Calculated properties

formula, space group, theory, remark, result
monoclinic AlN3SiSr, "P21, No. 4", r2SCAN, signs depend on the cell's orientation, piezoelectric stress constant (e34) 0.27 C/m2; piezoelectric stress constant (e36) -0.30 C/m2
monoclinic CrO6SeSr, "C2, No. 5", r2SCAN and HSE06, signs depend on the cell's orientation, piezoelectric stress constant (e14) 0.10 C/m2; piezoelectric stress constant (e16) 0.58 C/m2; piezoelectric stress constant (e21) 0.15 C/m2; piezoelectric stress constant (e22) 0.32 C/m2; piezoelectric stress constant (e23) 0.15 C/m2; piezoelectric stress constant (e25) -0.06 C/m2
tetragonal zirconium nickel gallium antimonide Zr2Ni2GaSb, "I-42d, No. 122", r2SCAN, signs depend on the cell's orientation, piezoelectric stress constant (e14) -0.23 C/m2; piezoelectric stress constant (e36) -0.20 C/m2
Ag3MoO3F3, R3, r2SCAN, signs depend on the cell's orientation, piezoelectric stress constant (e11) 0.02 C/m2; piezoelectric stress constant (e14) 0.14 C/m2; piezoelectric stress constant (e15) -0.19 C/m2; piezoelectric stress constant (e22) -0.07 C/m2; piezoelectric stress constant (e31) -0.29 C/m2; piezoelectric stress constant (e33) 0.19 C/m2
monoclinic Cu2GeO3, "Cc, No. 9", r2SCAN, signs depend on the cell's orientation, piezoelectric stress constant (e31) 0.02 C/m2; piezoelectric stress constant (e32) 0.11 C/m2; piezoelectric stress constant (e33) 0.26 C/m2; piezoelectric stress constant (e35) 0.21 C/m2
trigonal silver aluminium sulfide, "P3m1, No. 156", r2SCAN, signs depend on the cell's orientation, piezoelectric stress constant (e15) 0.37 C/m2; piezoelectric stress constant (e22) -1.43 C/m2; piezoelectric stress constant (e31) 0.05 C/m2; piezoelectric stress constant (e33) -0.45 C/m2
monoclinic Fe5O12Si3, "Cc, No. 9", r2SCAN+U and HSE06, signs depend on the cell's orientation, piezoelectric stress constant (e31) -0.03 C/m2; piezoelectric stress constant (e32) 0.07 C/m2; piezoelectric stress constant (e33) -0.03 C/m2; piezoelectric stress constant (e35) 0.05 C/m2
orthorhombic B2BiCaGaO7, "Cmm2, No. 35", r2SCAN, signs depend on the cell's orientation, piezoelectric stress constant (e15) -0.88 C/m2; piezoelectric stress constant (e24) 0.07 C/m2; piezoelectric stress constant (e31) 0.30 C/m2; piezoelectric stress constant (e32) -0.20 C/m2; piezoelectric stress constant (e33) -0.13 C/m2
monoclinic B3Ca4DyO10, "Cm, No. 8", r2SCAN, signs depend on the cell's orientation, piezoelectric stress constant (e31) 0.37 C/m2; piezoelectric stress constant (e32) 0.54 C/m2; piezoelectric stress constant (e33) -0.17 C/m2; piezoelectric stress constant (e35) -0.10 C/m2
triclinic AlGaMgSe3Te, "P1, No. 1", r2SCAN+rVV10 and r2SCAN, signs depend on the cell's orientation, piezoelectric stress constant (e21) 0.02 C/m2; piezoelectric stress constant (e22) 0.01 C/m2; piezoelectric stress constant (e23) 0.02 C/m2; piezoelectric stress constant (e24) -0.03 C/m2; piezoelectric stress constant (e25) -0.12 C/m2; piezoelectric stress constant (e26) 0.01 C/m2
monoclinic K2NdO15P5, "Cc, No. 9", r2SCAN, signs depend on the cell's orientation, piezoelectric stress constant (e31) -0.04 C/m2; piezoelectric stress constant (e32) 0.11 C/m2; piezoelectric stress constant (e33) 0.06 C/m2; piezoelectric stress constant (e35) 0.04 C/m2
HgZnS2, Cm, r2SCAN, signs depend on the cell's orientation, piezoelectric stress constant (e31) 0.07 C/m2; piezoelectric stress constant (e32) -0.31 C/m2; piezoelectric stress constant (e33) 0.19 C/m2; piezoelectric stress constant (e35) -0.26 C/m2
CsVO(PO4), P212121, r2SCAN+U and HSE06, signs depend on the cell's orientation, piezoelectric stress constant (e14) -0.06 C/m2; piezoelectric stress constant (e25) -0.08 C/m2; piezoelectric stress constant (e36) -0.03 C/m2
orthorhombic lanthanum orthotellurate, "P212121, No. 19", r2SCAN, signs depend on the cell's orientation, piezoelectric stress constant (e14) 0.06 C/m2; piezoelectric stress constant (e25) 0.33 C/m2; piezoelectric stress constant (e36) 0.07 C/m2
Zn2MoO4(SeO3), P21, r2SCAN, signs depend on the cell's orientation, piezoelectric stress constant (e34) -0.07 C/m2; piezoelectric stress constant (e36) 0.14 C/m2
cubic intermetallic NbIrSn, "F-43m, No. 216", r2SCAN, signs depend on the cell's orientation, piezoelectric stress constant (e14) -1.00 C/m2
orthorhombic rubidium selenide Rb2Se3, "Cmc21, No. 36", r2SCAN+rVV10 and r2SCAN, signs depend on the cell's orientation, piezoelectric stress constant (e15) 0.15 C/m2; piezoelectric stress constant (e24) -0.04 C/m2; piezoelectric stress constant (e31) 0.27 C/m2; piezoelectric stress constant (e32) 0.04 C/m2; piezoelectric stress constant (e33) 0.13 C/m2
rhombohedral calcium bismuth palladium oxide CaBi2PdO6, "R3, No. 146", r2SCAN, signs depend on the cell's orientation, piezoelectric stress constant (e11) -2.08 C/m2; piezoelectric stress constant (e14) -1.42 C/m2; piezoelectric stress constant (e15) -2.35 C/m2; piezoelectric stress constant (e22) -2.14 C/m2; piezoelectric stress constant (e31) -2.08 C/m2; piezoelectric stress constant (e33) -1.82 C/m2
LaTaN3, Cm, r2SCAN, signs depend on the cell's orientation, piezoelectric stress constant (e11) 3.99 C/m2; piezoelectric stress constant (e12) 1.59 C/m2; piezoelectric stress constant (e13) 1.34 C/m2; piezoelectric stress constant (e15) 0.17 C/m2; piezoelectric stress constant (e24) -0.10 C/m2; piezoelectric stress constant (e26) 0.63 C/m2
Sr2MgZrS5, Cmc21, r2SCAN, signs depend on the cell's orientation, piezoelectric stress constant (e15) 0.41 C/m2; piezoelectric stress constant (e24) 0.17 C/m2; piezoelectric stress constant (e31) 0.21 C/m2; piezoelectric stress constant (e32) 0.47 C/m2; piezoelectric stress constant (e33) 0.89 C/m2
tetragonal Ag2CdO4Si, "I-4, No. 82", r2SCAN, signs depend on the cell's orientation, piezoelectric stress constant (e14) -0.09 C/m2; piezoelectric stress constant (e15) -0.23 C/m2; piezoelectric stress constant (e31) -0.66 C/m2; piezoelectric stress constant (e36) 0.06 C/m2
cubic ordered Mg0.25Zn0.75S, "P-43m, No. 215", r2SCAN, signs depend on the cell's orientation, piezoelectric stress constant (e14) 0.18 C/m2
trigonal GeO6TeZn, "P312, No. 149", r2SCAN, signs depend on the cell's orientation, piezoelectric stress constant (e14) -0.07 C/m2; piezoelectric stress constant (e22) 0.01 C/m2
AsOF, Cc, r2SCAN+rVV10 and r2SCAN, signs depend on the cell's orientation, piezoelectric stress constant (e11) -0.83 C/m2; piezoelectric stress constant (e12) 0.09 C/m2; piezoelectric stress constant (e13) -0.18 C/m2; piezoelectric stress constant (e15) 0.04 C/m2; piezoelectric stress constant (e24) -0.09 C/m2; piezoelectric stress constant (e26) 0.01 C/m2